First-principles data

r2SCAN+rVV10 gives Y3In3HfSe8 (space group R-3m) a band gap pressure coefficient of -183 meV/GPa, a computed band gap volume deformation potential of 6.75 eV, a computed dE_g^dir/d ln V of 6.75 eV and a K of 36.9 GPa.
r2SCAN+rVV10 gives C11H12N2O (space group P21) a band gap pressure coefficient of -80.3 meV/GPa, a computed band gap volume deformation potential of 1.00 eV, a computed dE_g^dir/d ln V of 0.92 eV and a K of 12.4 GPa.
r2SCAN+U predicts that Bi2FeGaO6 (space group Cm) has a band gap pressure coefficient of -12.8 meV/GPa, a computed band gap volume deformation potential of 1.00 eV, a computed dE_g^dir/d ln V of 1.00 eV, a volume scaling exponent of the magnetic moment of 0.07 and a K of 78.2 GPa.
r²SCAN gives AgPd(SO4)2 (space group C2/m) a band gap pressure coefficient of -9.7 meV/GPa, a computed band gap volume deformation potential of 0.42 eV, a computed dE_g^dir/d ln V of -0.11 eV, a volume scaling exponent of the magnetic moment of -0.14 and a K of 43.0 GPa.
r²SCAN predicts that RbK2YV2O8 (space group P-3m1) has a band gap pressure coefficient of 7.1 meV/GPa, a computed band gap volume deformation potential of -0.35 eV, a computed dE_g^dir/d ln V of -0.36 eV and a K of 49.7 GPa.
r²SCAN predicts that Lu2CdS4 (space group Fd-3m) has a band gap pressure coefficient of -18.1 meV/GPa, a computed band gap volume deformation potential of 1.30 eV, a computed dE_g^dir/d ln V of 1.30 eV and a K of 71.6 GPa.
r2SCAN+rVV10 gives SnPO3F (space group P21/c) a band gap pressure coefficient of -128 meV/GPa, a computed band gap volume deformation potential of 2.93 eV, a computed dE_g^dir/d ln V of 2.93 eV and a K of 22.9 GPa.
r²SCAN predicts that Au2O2(SO4) (space group Pc) has a band gap pressure coefficient of 30.5 meV/GPa, a computed band gap volume deformation potential of -1.15 eV, a computed dE_g^dir/d ln V of -1.22 eV and a K of 37.6 GPa.
r2SCAN+rVV10 predicts that Tl3AsS4 fangite has a band gap pressure coefficient of -187 meV/GPa, a computed band gap volume deformation potential of 4.26 eV, a computed dE_g^dir/d ln V of 4.10 eV and a K of 22.8 GPa.
r²SCAN predicts that Ag2MnGeS4 (space group I-42m) has a band gap pressure coefficient of 13.5 meV/GPa, a computed band gap volume deformation potential of -0.84 eV, a computed dE_g^dir/d ln V of -1.10 eV, a volume scaling exponent of the magnetic moment of 0.08 and a K of 62.0 GPa.
r2SCAN+U predicts that CsCoF3 (space group C2/m) has a band gap pressure coefficient of 8.3 meV/GPa, a computed band gap volume deformation potential of -0.40 eV, a computed dE_g^dir/d ln V of -0.38 eV, a volume scaling exponent of the magnetic moment of 0.02 and a K of 47.7 GPa.
r2SCAN+rVV10 predicts that C14H8AgN3O3 (space group P-1) has a band gap pressure coefficient of 100 meV/GPa, a computed band gap volume deformation potential of -1.38 eV, a computed dE_g^dir/d ln V of -1.33 eV and a K of 13.8 GPa.